Zr3HfN2 (space group Amm2), on the lattice of Zr3TiN2 by HSE06 hybrid DFT -> density of states N(E) averaged over approximately EF ± 0.2 eV 0.350 states/eV per atom
Pt₂Ag (space group I4/mmm) by DFT (PBEsol) -> density of states N(E) averaged over approximately EF ± 0.2 eV 1.200 states/eV per atom, average Fermi velocity 3.341 10⁵ m/s, Drude ħω_p (rms average over x, y and z) 6.022 eV, intraband plasma energy for polarisation parallel to the basal plane 6.649 eV, unscreened plasma frequency along c 4.514 eV, orientation-averaged ρλ product 6.434 10⁻¹⁶ Ω m²